{"formula": "CdF₆Zn₂", "sg": "P4₂/mnm", "case": "(102) surface plane", "xc": "r2SCAN", "surface energy [J/m²]": 0.60}
{"formula": "BaY2Te4", "sg": "I-42d", "case": "(111) surface", "xc": "r²SCAN+rVV10", "remark": "perhaps lowered by a distortion", "surface energy [J/m²]": 0.62}
{"formula": "C₆CsNb₁₂O₆", "sg": "P3̄1m", "case": "(0001) surface plane", "xc": "r2SCAN", "work function [eV]": 1.36}
{"formula": "chalcopyrite cadmium tin phosphide", "sg": "I4̄2d", "xc": "r2SCAN", "bulk modulus [GPa]": 65}
{"formula": "Cs₂Sb₂Si", "sg": "Ibam", "case": "(010) surface plane", "xc": "r²SCAN+rVV10", "remark": "about 0.5 eV less on a face of like energy", "semilocal ionisation energy [eV]": 2.52, "semilocal electron affinity [eV]": 1.68}
{"formula": "COZr₂", "sg": "P6₃/mmc", "xc": "r2SCAN", "net magnetic moment [μB per atom]": 0.00}
{"formula": "SiC", "sg": "P3m1", "xc": "r2SCAN", "calculated band gap [eV]": 1.25, "experiment": "SiC (phase not stated): band gap 3.1 eV (polytype with 50% hexagonality)"}
{"formula": "AlGaNa₂O₄", "sg": "I4̄", "xc": "r2SCAN", "bulk modulus [GPa]": 80}
{"formula": "CoN₃Sr₃", "sg": "P6₃/m", "case": "neutral V_N center, under nitrogen-rich conditions", "xc": "r2SCAN", "formation energy [eV]": 1.50}
{"formula": "Sn₂Ti", "sg": "P6₂22", "case": "(101̄0) surface plane", "xc": "r2SCAN", "work function [eV]": 3.99}
{"formula": "InO₃Ta", "sg": "C2/c", "case": "nonmagnetic calculation", "xc": "r2SCAN", "volume [Å³ per atom]": 14.9}
{"formula": "Ga4SnGeS2", "sg": "I-4", "case": "(102) surface", "xc": "r2SCAN", "surface energy [J/m²]": 0.63}
{"formula": "BaO₆Pa₂", "sg": "C2/m", "xc": "r2SCAN", "volume [Å³ per atom]": 14.7}
{"formula": "copper(I) phosphide", "sg": "Pm3̄m", "xc": "HSE06", "net magnetic moment [μB per atom]": 0.00}
{"formula": "NaHoSn2Se4", "sg": "Pbam", "xc": "r2SCAN", "volume [Å³ per atom]": 26.8}
{"formula": "La₂O₄SiTe", "sg": "Pbcm", "xc": "r²SCAN+rVV10", "bulk modulus [GPa]": 113}
{"formula": "In₂ScSe₆Tl₃", "sg": "I4/mcm", "xc": "HSE06", "calculated least direct gap [eV]": 1.32, "calculated band gap with spin-orbit coupling [eV]": 1.12}
{"formula": "BiAlS3", "sg": "Cm", "xc": "HSE06", "calculated band gap [eV]": 2.65}
{"formula": "Cd₃SSeTe", "sg": "P6₃mc", "xc": "HSE06", "calculated least direct gap [eV]": 0.92, "calculated band gap with spin-orbit coupling [eV]": 0.62}
{"formula": "As₂₄GdGe₁₆LiP₈Zn₁₄", "sg": "P1", "xc": "HSE06", "calculated band gap [eV]": 1.26}
{"formula": "AlPO4", "sg": "P-1", "xc": "r²SCAN+U+rVV10", "density [g/cm³]": 2.43, "experiment": "AlPO4 (trigonal, P3121): density 2.566 g/cm³ (293 K)"}
{"formula": "CaGaGeO₆Y", "sg": "Pc", "case": "Hᵢ center", "xc": "the study of a defect in HSE06 (on r²SCAN+rVV10's structures)", "interstitial hydrogen's donor level below the conduction-band bottom, by HSE06 [eV]": 0.34, "defect's acceptor level by HSE06, above the valence-band top [eV]": 4.86, "defect's deepest level by HSE06, from the nearer band edge [eV]": 0.34}
{"formula": "MgPdTeO6", "sg": "P321", "case": "(10-11) surface", "xc": "r2SCAN", "remark": "may be polar", "surface energy [J/m²]": 1.32}
{"formula": "Cl₈CsK₃Sn₂", "sg": "P1", "xc": "r2SCAN", "shear modulus [GPa]": 5, "Young's modulus [GPa]": 14}
{"formula": "InNHF", "sg": "P212121", "case": "(100) surface", "xc": "HSE06, as a correction to r²SCAN+rVV10", "ionisation energy by HSE06 at the most stable face [eV]": 7.54, "electron affinity by HSE06 [eV]": 4.06}
{"formula": "BaKO₆PdTa", "sg": "F4̄3m", "case": "neutral V_O center", "xc": "r²SCAN+rVV10", "change of the net moment by a vacancy [μB]": 0.00}
{"formula": "AsCdNaS₃Sr₃", "sg": "R3m", "case": "(112̄0) surface plane", "xc": "r2SCAN", "surface energy [J/m²]": 0.78}
{"formula": "Cl₂Cs₂O₃PtTe", "sg": "P1̄", "xc": "HSE06", "calculated least direct gap [eV]": 3.18}
{"formula": "BO₅SiY", "sg": "P2₁/c", "xc": "r2SCAN", "bulk modulus [GPa]": 157}
{"formula": "MgAl2O4 spinel", "sg": "Fd-3m", "xc": "r2SCAN", "calculated band gap [eV]": 6.23}
{"formula": "O₃Pb₂Rb₂", "sg": "I2₁3", "xc": "r2SCAN", "bulk modulus [GPa]": 22}
{"formula": "OS₃Tl₂W", "sg": "Pnma", "xc": "HSE06+D3", "volume [Å³ per atom]": 29.1}